DFT results

MgPd2In intermetallic in Fm-3m, no. 225 by DFT-r2SCAN → N(E) within ~0.2 eV of EF 0.358 states/eV per atom, average electron speed at the Fermi level 10.14 10⁵ m/s
Sr2NiO2F2 in I4/mmm by DFT-HSE06 (remark: doubtful: it includes the strain energy of another functional's geometry) → ΔHf -2.9 eV atom⁻¹
PtAu2 intermetallic in C2/m, no. 12, +2.4% uniaxial strain parallel to [100] by HSEsol → N(E) within ~0.2 eV of EF 0.329 states/eV per atom, uniaxial stress σ (positive in tension) 1.626 GPa
elpasolite Cs2NaScBr6 by DFT-r2SCAN → volume 34 Å³ per atom